Calculated properties

Crystal, Case, Functional, Remark, "Free energy of reaction (each gas at 1 bar, 25 °C) [eV]", "Free energy of reaction (each gas at 1 bar, 400 °C) [eV]", "Free energy of reaction (each gas at 1 bar, 900 °C) [eV]"
"hydrogenated amorphous silicon, with 10% H (modelled as H12Si108)", "reaction Si-Si + HBr → Si-Br + H-Si of one molecule with one Si-Si bond, at one 2.43 Å bond picked for a low product, with the attacked Si bonded to 4 Si, and the leaving Si to 4 Si at angles of 62°, 91° and 119° to the bond", r2SCAN+rVV10, this method missed its lab check on reaction energies; a learned potential made the glass; some cells of the glass have a lower form; the molecule falls apart with no barrier, -1.06, -0.45, 0.32